Calculated properties

Calculations on ordered W0.5Mo0.5Se3 (space group P4/mmm) with PET-OMAD-S (machine-learned potential) yield an elastic stiffness coefficient c44 of 10.42 GPa and an isotropic Poisson ratio (VRH) of 0.359.

Calculations on half-Heusler NiTiSi with GGA-PBE yield an elastic stiffness coefficient c44 of 103.0 GPa, an isotropic Poisson ratio (VRH) of 0.253, a speed of sound (longitudinal, polycrystalline) of 7.395 km s⁻¹, a polycrystalline shear wave velocity of 4.255 km s⁻¹ and a Debye temperature derived from elastic moduli of 577.5 K.

With DFT-LDA, we obtain for AgCd (space group Pm-3m) an elastic stiffness coefficient c44 of 63.65 GPa and an isotropic Poisson ratio (VRH) of 0.409.

Calculations on PbZnSe2 (space group R-3m) with PET-MAD-S 1.6 (machine-learned potential) yield an elastic stiffness coefficient c44 of 26.17 GPa, an isotropic Poisson ratio (VRH) of 0.349, a speed of sound (longitudinal, polycrystalline) of 3.459 km s⁻¹, a polycrystalline shear wave velocity of 1.667 km s⁻¹ and a Debye temperature derived from elastic moduli of 194.3 K.

Calculations on Co2PtSi6 (space group P-3m1) with SevenNet-0 (machine-learned potential) yield an elastic stiffness coefficient c44 of 17.84 GPa, an isotropic Poisson ratio (VRH) of 0.442, a speed of sound (longitudinal, polycrystalline) of 5.468 km s⁻¹, a polycrystalline shear wave velocity of 1.767 km s⁻¹ and a Debye temperature derived from elastic moduli of 248.6 K.

Calculations on InVCSn (space group P3m1) with PET-OMat-S (machine-learned potential) yield an elastic stiffness coefficient c44 of 16.54 GPa, an isotropic Poisson ratio (VRH) of 0.392, a speed of sound (longitudinal, polycrystalline) of 3.609 km s⁻¹, a polycrystalline shear wave velocity of 1.521 km s⁻¹ and a Debye temperature derived from elastic moduli of 187.9 K.

Calculations on MoLi5NAs2 (space group P4/mmm) with MACE-MPA-0 (machine-learned potential) yield an elastic stiffness coefficient c44 of 36.02 GPa, an isotropic Poisson ratio (VRH) of 0.254, a speed of sound (longitudinal, polycrystalline) of 5.299 km s⁻¹, a polycrystalline shear wave velocity of 3.045 km s⁻¹ and a Debye temperature derived from elastic moduli of 418.7 K.

With PET-OMat-S (machine-learned potential), we obtain for VHfCSi (space group R3m) an elastic stiffness coefficient c44 of 38.36 GPa, an isotropic Poisson ratio (VRH) of 0.352, a speed of sound (longitudinal, polycrystalline) of 5.333 km s⁻¹, a polycrystalline shear wave velocity of 2.546 km s⁻¹ and a Debye temperature derived from elastic moduli of 356.9 K.

With Stillinger-Weber (force field), we obtain for Hg6S5Se (space group P3m1) an elastic stiffness coefficient c44 of 20.89 GPa.

Calculations on ordered SnS1.75Se0.25 (space group P3m1) with PET-MAD-S 1.6+D3(BJ) (machine-learned potential) yield an elastic stiffness coefficient c44 of 10.38 GPa and an isotropic Poisson ratio (VRH) of 0.263.

With r²SCAN, we obtain for Bi4Se3 (space group R-3m) an elastic stiffness coefficient c44 of 16.16 GPa, an isotropic Poisson ratio (VRH) of 0.276, a speed of sound (longitudinal, polycrystalline) of 2.490 km s⁻¹, a polycrystalline shear wave velocity of 1.385 km s⁻¹ and a Debye temperature derived from elastic moduli of 145.1 K.

With SevenNet-0 (machine-learned potential), we obtain for NiCoZrSi2 (space group I-4m2) an elastic stiffness coefficient c44 of 51.58 GPa, an isotropic Poisson ratio (VRH) of 0.369, a speed of sound (longitudinal, polycrystalline) of 6.061 km s⁻¹, a polycrystalline shear wave velocity of 2.757 km s⁻¹ and a Debye temperature derived from elastic moduli of 386.5 K.

Calculations on Al3NiPt (space group P3m1) with SevenNet-0 (machine-learned potential) yield an elastic stiffness coefficient c44 of 31.44 GPa, an isotropic Poisson ratio (VRH) of 0.373, a speed of sound (longitudinal, polycrystalline) of 5.048 km s⁻¹, a polycrystalline shear wave velocity of 2.273 km s⁻¹ and a Debye temperature derived from elastic moduli of 308.7 K.

Calculations on LuYO3 (space group P3m1) with MACE-MPA-0 (machine-learned potential) yield an elastic stiffness coefficient c44 of 83.51 GPa, an isotropic Poisson ratio (VRH) of 0.357, a speed of sound (longitudinal, polycrystalline) of 5.315 km s⁻¹, a polycrystalline shear wave velocity of 2.506 km s⁻¹ and a Debye temperature derived from elastic moduli of 354.6 K.

With GGA-PBE, we obtain for BaCd2Sb2 (space group P-3m1) an elastic stiffness coefficient c44 of 10.47 GPa.

Calculations on PtHfSi (space group F-43m) with GGA-PBE yield an elastic stiffness coefficient c44 of 80.10 GPa, an isotropic Poisson ratio (VRH) of 0.323, a speed of sound (longitudinal, polycrystalline) of 4.600 km s⁻¹, a polycrystalline shear wave velocity of 2.352 km s⁻¹ and a Debye temperature derived from elastic moduli of 294.0 K.